Calculated properties

* OsLa$_2$SiAs (P4/nmm), (001) face: r2SCAN work function φ 2.20 eV
* AlAcGe (Imma), (011) face: r2SCAN work function φ 2.26 eV
* Ta$_3$NaN$_5$ (Cmcm), (110) face: PBE work function φ 2.32 eV
* Cu$_2$TlSe$_2$ (I4/mmm), (001) face: PBE work function φ 3.54 eV
* B2 TlLa, (211) face: PBE work function φ 3.03 eV
* PtLaP (P6$_3$/mmc), (10-14) face: r2SCAN work function φ 3.32 eV
* OsRe (Pmma), (001) face: r2SCAN work function φ 4.92 eV
* AlPtLi$_2$ (F-43m), (110) face: r2SCAN work function φ 3.87 eV
* Pb (Fm-3m), (100) surface: PBE work function φ 3.79 eV [measured: work function 4.01 eV ((100) face)]
* face-centered cubic actinium, (331) face: r2SCAN work function φ 2.82 eV
* NaCl-type PaAs, (100) face: r2SCAN work function φ 3.18 eV
* GaPt$_2$ (Fm-3m), (210) face: PBE work function φ 4.88 eV
* SrNiGe (Pnma), (101) surface, no spin: r2SCAN work function φ 2.25 eV
* ThTe (Pm-3m), (211) surface: r²SCAN+rVV10 work function φ 2.96 eV
* AgPd$_2$LuSr (Pmmn), (001) face: r2SCAN work function φ 2.41 eV
* Bi$_2$LaBa$_3$ (Cmcm), (100) face: PBE work function φ 1.76 eV
* B2 MgAu (Pm-3m), (221) surface: r2SCAN work function φ 3.91 eV
* ScLa$_3$Sb$_2$ (P-4m2), (001) face: r²SCAN+rVV10 work function φ 2.42 eV
* RhSbO$_4$ (I4$_1$md), (100) face: r²SCAN+rVV10 work function φ 6.30 eV
* Li3Pd2H2 (I4/mmm), (001) surface: r2SCAN work function φ 2.72 eV
* cubic rhenium(VI) oxide (Pm-3m), (111) face: r2SCAN work function φ 6.06 eV [measured: ReO3 (Pm-3m): work function 6.75 eV (polycrystalline thin film)]
* AuCoO$_2$ (R-3m), (01-15) face, no spin: r2SCAN work function φ 5.14 eV
* B2 RuZr, (211) face: r²SCAN+rVV10 work function φ 3.40 eV
* Cu$_3$Lu$_2$LaSi$_3$ (P-6m2), (0001) face: r2SCAN work function φ 1.94 eV
* Cs7Li2Si2O8 (P-1), (010) surface: PBE work function φ 1.43 eV
* AlZrAu$_2$ (Fm-3m), (110) face: r2SCAN work function φ 4.56 eV
* B33 HfPt (Cmcm), (001) surface: PBE work function φ 4.10 eV
* CdIr$_2$Y$_2$ (Immm), (101) face: r2SCAN work function φ 3.27 eV
* Ru$_3$Ta$_6$La (P4/mmm), (001) face: r2SCAN work function φ 2.20 eV
* SnLa$_3$ (I4/mmm), (100) face: PBE work function φ 2.97 eV
* AgCd (Pm-3m), (221) surface: r2SCAN work function φ 4.12 eV
* AlAcSi (Imma), (101) face: r2SCAN work function φ 2.26 eV